Simulation summary

formula  case  functional  remark  result
HF* → F* + H* on Rh(100)  -  harmonic transition-state theory on RPBE//rev-vdW-DF2  -  lg(k_fwd/s⁻¹) at 200 °C 6.3; lg(k_fwd/s⁻¹) at 300 °C 7.2; lg(k_fwd/s⁻¹) at 400 °C 7.8; log10 of the reverse reaction rate per site in s⁻¹ at unit coverages and 300 °C 6.7; log₁₀ of the surface reaction probability per collision from the gas phase at 300 °C -6.0
reaction Ru(dmbd)(CO)3* → Ru(dmbd)(CO)2* + CO* on Ru(0001) precovered with 3.8 CO per nm²  1.59 nm² cell, dmbd: 2,3-dimethylbutadiene  harmonic transition-state theory on RPBE//rev-vdW-DF2  a ligand is bound by another atom than usual; an adsorbed state may be short-lived; may be too fast, as any rise to the separated fragments isn't counted  lg(k_fwd/s⁻¹) at 200 °C 13.0; lg(k_fwd/s⁻¹) at 300 °C 13.1; lg(k_fwd/s⁻¹) at 400 °C 13.1
the reaction cyclo[C(CH2CH2)CHCHCHCH]* → cyclo[C(CH2CH)CHCHCHCH]* + H* on Ir(100)  -  harmonic transition-state theory on optB88-vdW//rev-vdW-DF2  the same calculation in rev-vdW-DF2 missed its lab check on barriers  lg(k_fwd/s⁻¹) at 200 °C 11.6; lg(k_fwd/s⁻¹) at 300 °C 11.8; lg(k_fwd/s⁻¹) at 400 °C 12.0; log10 of the reverse reaction rate per site in s⁻¹ at unit coverages and 300 °C 7.1
reaction MoH2(cyclo[C(CH2CH2)CHCHCHCH])(EtCp)* → MoH2(EtCp)* + cyclo[C(CH2CH2)CHCHCHCH]* on Mo(110)  -  harmonic transition-state theory on r2SCAN+rVV10//rev-vdW-DF2  the same calculation in rev-vdW-DF2 missed its lab check on barriers; an adsorbate's ring lies on the surface, and has nearly left its metal  lg(k_fwd/s⁻¹) at 200 °C 10.4; lg(k_fwd/s⁻¹) at 300 °C 10.9; lg(k_fwd/s⁻¹) at 400 °C 11.2
reaction Co(acac)2* → Co(acac)* + acac* on Co/Si-terminated CoSi(100) precovered with 3.8 I per nm²  1.56 nm² cell, acac: acetylacetonate  harmonic transition-state theory on RPBE//rev-vdW-DF2  a pose with a barely broken bond is lower; an adsorbed state may be short-lived; the surface itself rearranges; the search may have missed a lower arrangement of the layer; a lower path may have been missed; only an estimate, as no saddle converged; may be too fast, as any rise to the separated fragments isn't counted; the reactant is unbound in this method, so this means little  lg(k_fwd/s⁻¹) at 200 °C 6.7; lg(k_fwd/s⁻¹) at 300 °C 7.7; lg(k_fwd/s⁻¹) at 400 °C 8.5
the reaction Ti(CH3CH(CH3)O)4* → Ti(CH3CH(CH3)O)3* + CH3CH(CH3)O* on Si-terminated C54-TiSi2(111) precovered with 13.2 H per nm²  1.82 nm² cell  harmonic transition-state theory on RPBE//rev-vdW-DF2  the surface itself rearranges; the layer has a lower arrangement that the search missed; the saddle has no imaginary mode on a rigid slab; the search may have missed a lower arrangement of the layer; may include a further rebuilding of the surface; may be too fast, as any rise to the separated fragments isn't counted; the reactant is unbound in this method, so this means little  lg(k_fwd/s⁻¹) at 200 °C -0.1; lg(k_fwd/s⁻¹) at 300 °C 2.3; lg(k_fwd/s⁻¹) at 400 °C 3.9
reaction Hf(CH3)* → Hf* + CH3* on Si-terminated HfSi(210) (axes b < c < a)  -  harmonic transition-state theory on rev-vdW-DF2  this method missed its lab check on barriers  lg(k_fwd/s⁻¹) at 200 °C -2.0; lg(k_fwd/s⁻¹) at 300 °C 0.6; lg(k_fwd/s⁻¹) at 400 °C 2.5; log10 of the reverse reaction rate per site in s⁻¹ at unit coverages and 300 °C 10.3
SiH3CH3(ads) → CH3(ads) + SiH3(ads) on NiSi(010) (Ni–Si termination, axis order b < a < c)  -  harmonic transition-state theory on rev-vdW-DF2  this method missed its lab check on barriers  lg(k_fwd/s⁻¹) at 200 °C 3.0; lg(k_fwd/s⁻¹) at 300 °C 4.6; lg(k_fwd/s⁻¹) at 400 °C 5.8; log₁₀ of the surface reaction probability per collision from the gas phase at 300 °C -4.4
the reaction Zr(CH3CH(CH2)CH3)Br3* + H* → ZrBr3* + CH3CH(CH3)CH3* on Al-terminated D023-ZrAl3(110)  -  harmonic transition-state theory on rev-vdW-DF2  this method missed its lab check on barriers  log10(k_f/s⁻¹) at 200 °C, per site at unit coverages 5.1; log10(k_f/s⁻¹) at 300 °C, per site at unit coverages 6.6; log10(k_f/s⁻¹) at 400 °C, per site at unit coverages 7.6; log10 of the reverse reaction rate per site in s⁻¹ at unit coverages and 300 °C 6.7
reaction Al(acac)(CH3)* → Al(acac)* + CH3* on Al-terminated Ni2Al3(10-11)  acac: acetylacetonate  harmonic transition-state theory on optB88-vdW//rev-vdW-DF2  the same calculation in rev-vdW-DF2 missed its lab check on barriers; only an estimate, as no saddle converged  lg(k_fwd/s⁻¹) at 200 °C 2.5; lg(k_fwd/s⁻¹) at 300 °C 4.3; lg(k_fwd/s⁻¹) at 400 °C 5.5; log10 of the reverse reaction rate per site in s⁻¹ at unit coverages and 300 °C 6.9